Calculated properties

InScN2 in P3m1, at 6 GPa by PBEsol → V/N 14.2 Å^3/atom